crystal, symmetry, case, experiment, theory, remark, result
tetragonal In₃PAs₂, I-4m2, biaxially strained by -1.5% in the (001) plane, -, DFT-PBEsol, -, a 4.198 Å; unit-cell parameter c 18.32 Å; density 5.403 g cm⁻³; mean nearest-neighbor separation 2.586 Å; minimum first-shell distance around As 2.616 Å; longest As–neighbour distance in the first coordination sphere 2.616 Å
fluoroperovskite cesium calcium fluoride, -, biaxially strained by +2% in the (001) plane, -, MACE-MPA-0+D3(BJ) (machine-learned potential), -, total energy per atom referenced to zero strain 4.752 meV/atom; mean in-plane stress (negative in compression) 1.933 GPa
cubic potassium fluoride, Fm-3m, "+2% strain along the [001] axis, no transverse cell relaxation", -, DFT-PBEsol, doubtful, directionally averaged hole effective mass (harmonic mean) 2.671 m0
monoclinic ordered PbS₀.₂₅Se₀.₂₅Te₀.₅, C2/m, -, -, PET-OMat-S (machine-learned potential), -, formation energy -0.5 eV atom⁻¹
trigonal GeScSb₃S₇, P3m1, -, -, rVV10, -, a 3.907 Å; unit-cell parameter c 21.56 Å; density 4.121 g cm⁻³; mean nearest-neighbor separation 2.683 Å; minimum first-shell distance around S 2.534 Å; longest S–neighbour distance in the first coordination sphere 2.981 Å
Hf2TaC3, I4/mmm, -, -, WC, -, formation energy -1.0 eV atom⁻¹
SnGeC2, Cm, -0.5% biaxial strain in the (001) plane, -, DFT-PBEsol, -, atomic volume 14 Å3/atom
WO3, P4/nmm, -4.5% biaxial strain in the (110) plane, "unstrained WO3 (P21/c): smallest direct gap 3.5 eV (direct optical gap, photoelectrochemical)", DFT (LDA), -, calculated direct band gap 0.573 eV
tetragonal sodium gold rhenium oxide (NaAuRe₂O₈), I-4, pressure: 4.5 GPa, -, BLYP, -, average electron effective mass 0.79 m0
rhombohedral strontium titanium oxide (SrTiO₂), R3m, -, -, DFT-PBEsol, -, net spin moment 0.2 Bohr magnetons per atom
orthorhombic Ge₃Si₁₁, Imm2, -, -, DFT-PBEsol, -, directionally averaged hole effective mass (harmonic mean) 0.195 m0
defect chalcopyrite cadmium gallium telluride, I-4, -, -, DFT-PBEsol, -, average electron effective mass 0.11 m0
monoclinic SnGe₆SeTe₆, Cm, -, -, PET-OMat-S (machine-learned potential), -, Voigt–Reuss–Hill shear modulus 18.31 GPa; Hill-averaged Young's modulus 45.67 GPa; Voigt-Reuss-Hill Poisson ratio ν_VRH 0.247; polycrystalline longitudinal elastic wave velocity v_l 3.062 km/s; shear sound speed (polycrystalline) 1.774 km/s; θ_D from elastic constants 191.8 K
Zr5CuSn3, P63/mcm, -1% uniaxial strain along [11-20], -, PET-OMAD-S (machine-learned potential), -, atomic volume 20 Å3/atom
tetragonal cadmium fluoride, P4₂/mnm, biaxially strained by +1.2% in the (001) plane, unstrained CdF2 (Fm-3m): electron mass 0.4 m_e, DFT-PBEsol, -, average electron effective mass 0.42 m0
rhombohedral HfSi₃C₃Sn, R3m, -, -, vdW-DF-cx, -, formation energy 0.0 eV atom⁻¹
trigonal lead tin iodide (Pb₂SnI₆), P-3m1, -, -, rVV10, -, calculated band gap 1.8 eV
trigonal cadmium zinc telluride (CdZn₂Te₃), P3m1, under uniaxial strain of +2% in the [1-100] direction, -, DFT-PBE, doubtful, total (electronic + ionic) dielectric constant 13
rhombohedral chromium aluminum oxide (CrAl₃O₆), R3, -, -, DFT-PBEsol, -, net spin moment 0.3 Bohr magnetons per atom
trigonal Sr₂PNbTe₆, P-3m1, -, -, MACE-MPA-0 (machine-learned potential), without LO-TO splitting, highest Γ-point phonon frequency 176 cm^-1
orthorhombic SnHgSeTe, Pmm2, under uniaxial strain of -3% in the [001] direction, -, SCAN, -, N(E) within ~0.2 eV of E_F 0.209 states/eV per atom; avg. Fermi velocity v_F 7.304 10⁵ m/s
tetragonal ordered Al₀.₅In₀.₅, P4/mmm, under uniaxial strain of +3% in the [001] direction, -, DFT-PBE, without LO-TO splitting, highest Γ-point phonon frequency 191 cm^-1
hexagonal Al-Li compound AlLi, P-6m2, -, -, DFT-PBE, without LO-TO splitting, highest Γ-point phonon frequency 405 cm^-1
trigonal VPtSSe₃, P3m1, biaxially strained by -1.6% in the (0001) plane, -, PBE+D3(BJ), -, a 3.500 Å; unit-cell parameter c 10.77 Å; density 7.485 g cm⁻³; mean nearest-neighbor separation 2.463 Å; minimum first-shell distance around Pt 2.388 Å; longest Pt–neighbour distance in the first coordination sphere 2.475 Å
trigonal ordered Zn₀.₅Mg₀.₅GaGe, P3m1, -, -, DFT-PBEsol, -, formation energy 0.0 eV atom⁻¹
Pb3Zr2TiO9, Pm, "+2% biaxial strain in the (001) plane, other dimensions held", -, DFT-PBEsol, -, mean nearest-neighbor separation 2.054 Å; minimum first-shell distance around O 1.753 Å; longest O–neighbour distance in the first coordination sphere 2.330 Å
rhombohedral ordered CdSe₀.₅Te₀.₅, R3m, -, -, SevenNet-l3i5 (machine-learned potential), without LO-TO splitting, highest Γ-point phonon frequency 164 cm^-1
boron nitride, -, two-dimensional (2D) nanosheet, -, PW91, -, calculated band gap 4.6 eV
monoclinic ordered Hf₀.₅Zr₀.₅TiMoN₃, Pm, biaxially strained by -1% in the (001) plane, -, DFT-PBE, -, N(E) within ~0.4 eV of E_F 0.356 states/eV per atom; total energy per atom referenced to zero strain 3.020 meV/atom; mean in-plane stress (negative in compression) -4.405 GPa
rhombohedral ordered In₀.₅Al₀.₅Sb₀.₂₅As₀.₇₅, R3m, -, -, PET-OMAD-S (machine-learned potential), -, atomic volume 27 Å3/atom
orthorhombic zirconium digermanide, Fddd, -, -, DFT-PBEsol, -, formation energy -0.7 eV atom⁻¹
hexagonal Sr₂TlAsI₂, P-6m2, -, -, PET-MAD-S 1.6 (machine-learned potential), without LO-TO splitting, highest Γ-point phonon frequency 167 cm^-1